Calculated properties

Compound & Space group & System & Method & Remark & Result \\
\hline
CsCl-type RuV & - & ε$_{biax}$ = -3% in the (111) plane, all other strains zero & rSCAN & - & density of states N(E) averaged over approximately E$_{F}$ ± 0.2 eV 1.407 states/eV per atom; mean carrier speed at the Fermi energy 3.453 10⁵ m/s; strain energy E$_{s}$ 50.61 meV atom⁻¹; half-trace of the in-plane stress tensor (compression negative) -21.90 GPa \\
Sr2CuO3 & Immm & +1.2% biaxial strain in the (001) plane & HSE12 & - & density of states N(E) averaged over approximately E$_{F}$ ± 0.2 eV 0.079 states/eV per atom; strain energy E$_{s}$ 2.248 meV atom⁻¹; half-trace of the in-plane stress tensor (compression negative) 2.053 GPa \\
Cd$_{2}$La$_{3}$ & I4/mmm & - & MS0 & - & density of states N(E) averaged over approximately E$_{F}$ ± 0.2 eV 1.226 states/eV per atom \\
Ta$_{5}$Si & R$\bar{3}$m & - & LDA+SOC & - & density of states N(E) averaged over approximately E$_{F}$ ± 0.2 eV 0.866 states/eV per atom \\
Zr$_{2}$C (dizirconium carbide) & P$\bar{3}$m1 & - & AM05 & - & density of states N(E) averaged over approximately E$_{F}$ ± 0.2 eV 0.679 states/eV per atom \\
GaNi$_{4}$Y & Cmmm & - & r²SCAN & - & density of states N(E) averaged over approximately E$_{F}$ ± 0.2 eV 0.540 states/eV per atom; bulk resistivity × MFP, directional mean 14.46 10⁻¹⁶ Ω m² \\
B$_{2}$NAs & R3m & - & rVV10 & - & density of states N(E) averaged over approximately E$_{F}$ ± 0.2 eV 0.062 states/eV per atom \\
AuY$_{2}$O$_{2}$ & I4/mmm & - & HSE & - & density of states N(E) averaged over approximately E$_{F}$ ± 0.2 eV 0.142 states/eV per atom; VRH shear modulus G 36.87 GPa; E$_{VRH}$ 97.23 GPa; C11 160.6 GPa; C12 79.98 GPa; C13 46.54 GPa \\
Sn$_{2}$Al$_{3}$RuY$_{3}$ & P$\bar{6}$2m & - & OFR2 & - & density of states N(E) averaged over approximately E$_{F}$ ± 0.2 eV 0.326 states/eV per atom \\
PtV$_{2}$S$_{2}$Se$_{4}$ & P3m1 & - & rVV10+SOC & - & density of states N(E) averaged over approximately E$_{F}$ ± 0.2 eV 0.491 states/eV per atom; largest local magnetic moment (spin contribution) 1.266 Bohr magnetons; highest atom-resolved orbital moment m$_{L}$ in absolute value 0.029 Bohr magnetons \\
ScSe (scandium monoselenide) & P6$_{3}$/mmc & at the lattice parameters of ScTe & OFR2 & - & density of states N(E) averaged over approximately E$_{F}$ ± 0.2 eV 0.833 states/eV per atom; mean carrier speed at the Fermi energy 2.966 10⁵ m/s \\
SnAu$_{2}$Cd & Pm & - & WC & - & density of states N(E) averaged over approximately E$_{F}$ ± 0.2 eV 0.328 states/eV per atom; mean carrier speed at the Fermi energy 9.321 10⁵ m/s \\
Al$_{3}$Cu$_{4}$Ru & P3m1 & - & OFR2 & - & density of states N(E) averaged over approximately E$_{F}$ ± 0.2 eV 0.458 states/eV per atom \\
ZrTaSi & Fmmm & - & r²SCAN & - & density of states N(E) averaged over approximately E$_{F}$ ± 0.2 eV 0.512 states/eV per atom; free-carrier plasma energy averaged over all directions 4.017 eV; bulk resistivity × MFP, directional mean 14.75 10⁻¹⁶ Ω m² \\
Co2PtNi & I4/mmm & -1% biaxial strain in the (100) plane & GGA-PBEsol & - & density of states N(E) averaged over approximately E$_{F}$ ± 0.2 eV 1.094 states/eV per atom; mean carrier speed at the Fermi energy 3.052 10⁵ m/s; spin polarization near E$_{F}$ -68.73 %; largest local magnetic moment (spin contribution) 1.758 Bohr magnetons; strain energy E$_{s}$ 2.315 meV atom⁻¹; half-trace of the in-plane stress tensor (compression negative) -3.233 GPa \\
ZrY$_{3}$ & Pmm2 & - & optB88-vdW & - & density of states N(E) averaged over approximately E$_{F}$ ± 0.2 eV 1.727 states/eV per atom; mean carrier speed at the Fermi energy 2.124 10⁵ m/s \\
VPd2Ag & P4/mmm & - & LDA+SOC & - & density of states N(E) averaged over approximately E$_{F}$ ± 0.2 eV 0.853 states/eV per atom; mean carrier speed at the Fermi energy 3.889 10⁵ m/s \\
Ni$_{2}$In$_{3}$ & Immm & - & GGA-PBEsol & - & density of states N(E) averaged over approximately E$_{F}$ ± 0.2 eV 0.350 states/eV per atom \\
V2CSi & Pmn21 & on the lattice of Mo2CSi & r²SCAN & - & density of states N(E) averaged over approximately E$_{F}$ ± 0.2 eV 0.546 states/eV per atom \\
CsCl-type iron monosilicide & - & - & r²SCAN & doubtful & density of states N(E) averaged over approximately E$_{F}$ ± 0.2 eV 0.283 states/eV per atom \\
AuAlS2 & I4/mcm & on the lattice of InAlS2 & LAK & - & density of states N(E) averaged over approximately E$_{F}$ ± 0.2 eV 0.136 states/eV per atom \\
MoFe2Ni & P4/mmm & at 2.5 GPa & GGA-PBEsol & - & density of states N(E) averaged over approximately E$_{F}$ ± 0.2 eV 0.897 states/eV per atom; mean carrier speed at the Fermi energy 2.608 10⁵ m/s; spin polarization near E$_{F}$ -27.31 %; largest local magnetic moment (spin contribution) 1.034 Bohr magnetons \\
LaCaN$_{4}$ & C2 & at the lattice parameters of SrLaN$_{4}$ & GGA-PBEsol & - & density of states N(E) averaged over approximately E$_{F}$ ± 0.2 eV 0.500 states/eV per atom; free-carrier plasma energy averaged over all directions 4.596 eV; bulk resistivity × MFP, directional mean 12.23 10⁻¹⁶ Ω m² \\
Al$_{3}$PdIr$_{2}$Ti$_{3}$ & P$\bar{6}$2m & - & TM & - & density of states N(E) averaged over approximately E$_{F}$ ± 0.2 eV 0.366 states/eV per atom \\